Task: estimate the r2SCAN result for TaNiB2 (Pnma, #62).
Answer: calculated Eg 0.0 eV

Q: What does r²SCAN+rVV10 give for Tl4SiS4 (P2_1/c, #14)?
A: The ΔEf is -0.6 eV per atom.